Calculated properties

Formula & Space group & Case & Method & Result \\
\hline
Rb$_2$HgSe$_2$ & Pbam & - & r2SCAN, of the electrons alone & optical birefringence 0.405; index of refraction 1.987 \\
Th(CN$_2$)$_2$ & I4/mcm & - & r2SCAN+rVV10 & static k value 16 \\
LiIn3Br6 & Fm-3m & - & HSE06 & calculated E$_g$ 2.8 eV \\
LaRu$_2$B$_2$ & Fddd & - & r²SCAN & volume per atom 15 Å3/atom \\
LiCa$_4$B$_3$N$_6$ & Im$\bar{3}$m & - & r²SCAN & clamped-ion dielectric permittivity ε(∞) 4.10; frequency of the lowest Γ-point optical mode 141 1/cm; highest Γ-point phonon frequency including LO–TO splitting 1795 1/cm; mean infrared-active phonon frequency 227 1/cm \\
RbScS$_2$ & R$\bar{3}$m & temperature: 300, mass of: Rb, mass: 23.0 & Boltzmann equation in r2SCAN, with Rb's mass set to 23 & κ$_l$,avg (300 K, BTE, r2SCAN, mass of one element modified) 6.57 W m-1 K-1; largest principal value of the r2SCAN BTE lattice thermal conductivity tensor at 300 K with the mass of one element artificially altered 7.65 W m-1 K-1; lattice thermal conductivity along the least conductive direction at 300 K (BTE, r2SCAN, one element's atomic mass modified) 4.42 W m-1 K-1; lattice thermal conductivity anisotropy κ$_{max}$/κ$_{min}$ at 300 K with one element's mass changed (BTE, r2SCAN) 1.73; orientationally averaged lattice thermal conductivity κ$_l$ at 300 K with monoisotopic elements and mass substitution on one species (Peierls–Boltzmann equation, r2SCAN) 6.63 W m-1 K-1; average phonon linewidth-to-frequency ratio at 300 K from the r2SCAN Boltzmann transport equation with the mass of one element modified 1.3 % \\
CuInSnS4 & Imma & temperature: 300 & self-consistent phonons (a learned potential corrected by r2SCAN, on DFT's structure as the potential relaxed it when warm) & lowest static phonon frequency in the supercell at 300 K (SCPH, r2SCAN-corrected potential) 43 1/cm; static frequency of the softest cell-doubling mode at 300 K (SCPH, r2SCAN-corrected potential) 43 1/cm; lowest static optical phonon frequency at Γ (SCPH, r²SCAN-corrected potential, 300 K) 54 1/cm; static frequency of the softest zone-centre optic mode, when that mode is polar, from SCPH at 300 K using an r²SCAN-corrected interatomic potential 54 1/cm; SCPH anharmonicity parameter σ at T = 300 K with an interatomic potential corrected to the r2SCAN level 0.26; SCPH atomic volume at 300 K using an r2SCAN-corrected potential 21.04 Å3/atom \\
CaIr$_3$BeB & P$\bar{6}$m2 & - & r²SCAN & volume per atom 14 Å3/atom \\